We ran HSE06 on a Sc substitutional on Al (ScAl) in α-Al$_2$O$_3$ (net spin moment: 1 μB for charge +1, 0 μB for charge 0) and found that its ΔQ (+1/0) is 1.90 amu^½ Å and its ΔR$_{max}$ between charge states +1 and 0 is 0.27 Å.
We ran HISS on the Si-vacancy pair (SiHf–VO) in monoclinic HfO$_2$ (O site surrounded by 3 Hf atoms averaging 2.08 Å away, m$_{tot}$(q = +1) = 1 μB, m$_{tot}$(q = 0) = 0 μB, q = +1 not in its ground-state configuration) (remark: one charge is never the lowest (negative U)) and found that its ΔQ (+1/0) is 3.49 amu^½ Å and its ΔR$_{max}$ between charge states +1 and 0 is 0.36 Å.
When the Si-O pair ($\mathrm{Si_{C}}$–$\mathrm{O_{i}}$) in 4H-SiC (at the k site of C, total magnetic moment 1 μ_B for q = +1 and 0 μ_B for q = 0) is calculated with DD-r2SCAN (remark: one charge is never the lowest (negative U)), the ΔQ (+1/0) is 2.13 amu^½ Å and the ΔR$_{max}$ between charge states +1 and 0 is 0.23 Å.
When the Hf-vacancy pair (HfGa–VGa) in monoclinic Ga$_2$O$_3$ (at Ga sites with 4 O neighbors (average 1.84 Å) and 4 O neighbors (average 1.84 Å), spin moment 2 μB in the 0 charge state and 1 μB in the -1 charge state) is calculated with r²SCAN (remark: it has rearranged away from the named sites; one charge is never the lowest (negative U)), the ΔQ (0/-1) is 2.60 amu^½ Å and the ΔR$_{max}$ between charge states 0 and -1 is 0.20 Å.
We ran DD-r2SCAN on a F substitutional on As (FAs) in GaAs (net spin moment: 0 μB for charge +2, 1 μB for charge +1) (remark: one charge is never the lowest (negative U)) and found that its ΔQ (+2/+1) is 5.08 amu^½ Å and its ΔR$_{max}$ between charge states +2 and +1 is 0.54 Å.
When interstitial Ru in diamond cubic Si [Fd-3m] (net spin 1 μB at charge +1 and 2 μB at charge 0) is calculated with HSE06, the ΔQ (+1/0) is 0.70 amu^½ Å and the ΔR$_{max}$ between charge states +1 and 0 is 0.03 Å.
When vanadium (V, which isn't a vacancy) on C's site in C [Fd-3m] (net spin 0 μB at charge +1 and 1 μB at charge 0) is calculated with r²SCAN, the ΔQ (+1/0) is 4.03 amu^½ Å and the ΔR$_{max}$ between charge states +1 and 0 is 0.53 Å.
We ran HISS on the vacancy-H pair ($\mathrm{V_{Zn}}$–$\mathrm{H_{i}}$) in ZnO (net spin moment: 1 μB for charge 0, 0 μB for charge -1) and found that its ΔQ (0/-1) is 2.95 amu^½ Å and its ΔR$_{max}$ between charge states 0 and -1 is 0.19 Å.